formula	space group	system	method	remark	result
CSi	F-43m, no. 216	substitutional F on the C site at the C-core 90° Shockley partial, Burgers vector 1/6⟨112⟩, line along ⟨110⟩, glide plane (111), core structure: glide set, with the double-period reconstruction, one defect per 12.3 Å of line	HSE06 on r2SCAN geometries	the same calculation in r2SCAN missed its lab check in Si	binding energy to the dislocation (positive if they attract, Fermi level 0.55 eV above the valence band) 2.26 eV; binding energy to the dislocation (positive if they attract, Fermi level 2.23 eV above the valence band) 3.49 eV
Ge	Fd-3m, no. 227	Ge-site Fe impurity at the 30-degree Shockley partial dislocation, Burgers vector 1/6⟨112⟩, line along ⟨110⟩, glide plane (111), core structure: glide set, with its core atoms paired along the line, one defect per 16.1 Å of line	r²SCAN	this method missed its lab check in Si	binding energy to the dislocation (positive if they attract, charge -1) 0.62 eV
InP	F-43m	Ga on P's site at the In core of the 90° Shockley partial, Burgers vector 1/6⟨112⟩, line along ⟨110⟩, glide plane (111), core structure: glide set, with the double-period reconstruction, one defect per 16.7 Å of line	HSE06 on r2SCAN geometries	the same calculation in r2SCAN missed its lab check in Si; includes the potential of a charged line, which depends on the cell	binding energy to the dislocation (positive if they attract, Fermi level 64% of the way up the gap, charge +2 at the core and -1 in the bulk) 1.80 eV
Si	Fd-3m, no. 227	interstitial Hf at the perfect 60° dislocation, Burgers vector 1/2⟨110⟩, line along ⟨110⟩, glide plane (111), core structure: glide set, with a 5/7 ring and its core atoms paired along the line, one defect per 15.4 Å of line	HSE06 on r2SCAN geometries	the same calculation in r2SCAN missed its lab check	binding energy to the dislocation (positive if they attract, Fermi level 0.23 eV above the valence band) 1.36 eV; binding energy to the dislocation (positive if they attract, Fermi level 0.73 eV above the valence band) 1.50 eV